compound	symmetry	system	method	surface energy [J m-2]
HfIr	Cmcm	(101) surface	r2SCAN	2.08
TlCuMg23Cd7S32	Cm	(010) surface	r2SCAN	0.60
(1 1 0)-oriented Zr3SiO8 surface	#121	-	r2SCAN	1.48
(2-1-12)-oriented Ti6ScC3O6 surface	#162	-	r2SCAN	1.23